First-principles data

porous low-k organosilicate glass (SiCOH) with two methyl groups per three Si atoms (simulated as Si27C18O45H54), reaction Si-CH3 + H2O → Si-OH + CH4 of one molecule with one Si-CH3 bond, for one 1.84 Å Si–C bond selected for low product energy, attacked Si coordinated by 3 O and 1 C, leaving C by 3 H and 1 Si, at 110°, 111° and 111° to the breaking bond | r²SCAN on r²SCAN+rVV10 geometries (remark: not checked against measurements; the glass is a bond-switching model) | energy of the molecule beside the bond before it reacts (relative to the free gas and the empty glass) -0.11 eV
Si36N22C28H54 model of a-SiCN:H at 39 at% H, reaction Si-C + HCl → Si-Cl + H-C of one molecule with one Si-C bond, attack on one representative Si center with 1 H, 1 N and 2 C neighbors, breaking its 1.85 Å bond to C with 1 H and 3 Si neighbors at 106°, 110° and 116° to that bond | PBE0-D3(BJ) on r²SCAN+rVV10 geometries (remark: not checked against measurements; the glass is a bond-switching model) | energy of the molecule beside the bond before it reacts (relative to the free gas and the empty glass) -0.24 eV